Computed values

Formula, System, Functional, Remark, Reactant E_ad (negative for exothermic adsorption) [eV], Overall reaction energy ΔE (isolated reactants → isolated products) [eV], "Energy of reaction with all products still adsorbed, relative to the isolated reactants [eV]", Desorption energy of the gas-phase product [eV]
"dimerized silicon (100)-(2×1) whose dimers each carry one hydrogen atom and one OH group, the latter always on the same side of the row", "reaction O-H* + InMe3 → O-InMe2* + CH4 (first ligand exchange), 1.18 nm² surface cell", RPBE//r2SCAN+rVV10, not checked against measurements, 0.19, -1.15, -1.11, -0.04